Computed values

## hexagonal La4NS3Cl3 (P6_3mc, #186), C_N defect, 1 out of 4
r2SCAN results
lattice parameter a: 9.462 angstrom
c-axis length: 7.053 angstrom
average nearest-neighbor distance at the 4-coordinate dopant site: 2.401 angstrom
atomic volume change ΔΩ/Ω0: 0.448 %

## cubic Ba2YHfO6 (Fm-3m, #225), neutral Y_Ba defect, 40-atom simulation cell
r2SCAN results
DOS within ~0.4 eV of EF: 0.710 states/eV per atom

## Fe3Al2 (Fdd2)
SevenNet-0 (machine-learned potential) results
enthalpy of formation: -0.30 eV per atom

## (110) tetragonal Sc5Pt4Sn surface (P4/mmm, #123), 9.2 Å thin film
PBEsol results
work function Φ: 3.70 eV

## Pd13Al9 (P-3m1)
r2SCAN+rVV10 results
DOS within ~0.4 eV of EF: 0.293 states/eV per atom

## (11-20) hexagonal ZrTiAs2 surface (P6_3mc, #186), 7.4 Å thin film
HSE06 results
DOS within ~0.2 eV of EF: 0.508 states/eV per atom

## tetragonal PtMn (P4/mmm, #123), W_Pt defect, 1 out of 16
HSE06 results
remark: doubtful: the run may have ended in a false, metastable or unconverged electronic or spin state
DOS within ~0.4 eV of EF: 0.338 states/eV per atom
maximum local spin moment: 4.231 μB

## TaIrSi (Pnma), Ti substituting for Ta, 1 in 8
r2SCAN results
substitution energy: -0.62 eV